Simulation summary

Within r²SCAN, Mg3Se2S [P-3m1] is found to have an enthalpy of formation of -1.52 eV per atom.
H(i) in Ga2O4Sn [Ama2] was studied in the study of a defect in DD-RSH-CAM (with r²SCAN's lattice and size correction), where its DD-RSH-CAM donor ionization energy equals 1.72 eV, its DD-RSH-CAM acceptor ionisation energy of the defect, measured from the valence band edge equals 3.50 eV, its deepest defect level from the nearest band edge (DD-RSH-CAM) equals 1.72 eV and its DD-RSH-CAM formation energy of H_i⁺ at the VBM referenced to H2 gas equals -1.90 eV.